HgCd3S4 (#31) was studied in HSE06, where its electronic part of the relative permittivity (εel) equals 5.60, its refractive index equals 2.37, its birefringence equals 0.017, its reflectivity below the band gap equals 0.165 and its electronic polarizability equals 29.1 Å³ per formula unit.

As measured, AgZn3InS5 (hexagonal) has a refractive index of 2.34 (at 1064 nm, along c). AgZn3InS5 (#1) was studied in r2SCAN, where its electronic part of the relative permittivity (εel) equals 5.78, its ε0 − ε∞ equals 3.10, its refractive index equals 2.40, its birefringence equals 0.021, its reflectivity below the band gap equals 0.170 and its electronic polarizability equals 31.5 Å³ per formula unit.